Computed values

Mg2CdSe3 (Cc) | r²SCAN | formation energy -1.24 eV per atom
AgNi₃O₂F₆ (P2/m, #10) | r2SCAN+U | formation energy -1.62 eV per atom